Computed values

crystal & symmetry & system & method & remark & result \\
\hline
MoWS$_4$ & - & sheet & GGA-PBEsol & - & calculated smallest direct gap 1.815 eV \\
dihydrogen sulfide & P4$_2$nm & - & PBE0@PBE & - & calculated smallest direct gap 6.537 eV \\
Na$_4$Au$_3$ & Cmmm & (001)-plane biaxial strain: +0.5% & GGA-PBEsol & - & volume 20 Å³ per atom \\
Hg7S6Se & R3m & - & Stillinger-Weber (force field) & - & elastic constant C44 21.03 GPa; Poisson's ratio (Hill average) 0.342; longitudinal speed of sound in a polycrystal 3.528 km/s; transverse speed of sound in a polycrystal 1.730 km/s; elastic Debye temperature 196.5 K \\
K2LaLuTe4 & C2/m & - & GGA-PBEsol & - & density 5.289 g/cm³; mean distance to the nearest neighbour 3.162 Å; lattice constant a 16.39 Å; lattice constant b 4.494 Å; lattice constant c 7.792 Å; β of the conventional cell 99.18 ° \\
BaSiO3 & Amm2 & -1% biaxial strain in the (001) plane & rigid-ion Morse (force field) & - & energy relative to the unstrained cell 2.181 meV/atom; mean in-plane stress, positive in tension -2.657 GPa \\
MoSiC$_2$ & R3m & - & PW91 & - & formation energy 0.2 eV per atom \\
Sc$_2$In$_2$Al$_3$N$_7$ & R3m & (0001)-plane biaxial strain: +3% & DFT-LDA & - & mean electron effective mass 0.52 electron masses \\
AgNiZr$_2$F$_{11}$ & C2/m & - & PBE+U & - & net magnetic moment 0.1 μB per atom \\
NbRe$_2$ & I4/mmm & - & GGA-PBE & - & elastic constant C33 456.2 GPa; elastic constant C44 137.4 GPa; Poisson's ratio (Hill average) 0.305; longitudinal speed of sound in a polycrystal 5.381 km/s; transverse speed of sound in a polycrystal 2.852 km/s; elastic Debye temperature 377.3 K \\
YScAlN$_3$ & P3m1 & +2.4% uniaxial deformation along [1$\bar{1}$00] & GW (G₀W₀@LDA) & - & calculated band gap 1.1 eV \\
NaLaTe2 & R-3m & - & GGA-PBEsol & - & formation energy -1.4 eV per atom \\
PbCaRu$_2$O$_6$ & I$\bar{4}$2m & - & SCAN & doubtful: it includes the strain energy of another functional's geometry & formation energy -1.6 eV per atom \\
AuSbSSe & Amm2 & pressure: 2 GPa & SCAN & - & density of states within about 0.2 eV of the Fermi level 0.227 states/eV per atom; mean Fermi velocity 8.828 10⁵ m/s \\
Ga$_4$SbP$_3$As$_2$ & Cm & (001)-plane biaxial strain: +2% & GGA-PBEsol & - & lattice constant a 13.00 Å; lattice constant b 4.028 Å; lattice constant c 10.29 Å; density 4.611 g/cm³; mean distance to the nearest neighbour 2.420 Å; shortest distance from Ga to its first shell of neighbours 2.363 Å \\
K2NiF4-type Sr$_2$ZrO$_4$ & - & -2.4% uniaxial deformation along [001] & GLLB-SC & doubtful & mean electron effective mass 0.62 electron masses \\